DFT results

Crystal, Space group, Theory, Cell volume per atom [A^3/atom]
LuAuIn, P-62m, DFT (r2SCAN), 21.8
LaMg2Ge, P4/mmm, DFT (r2SCAN), 24.8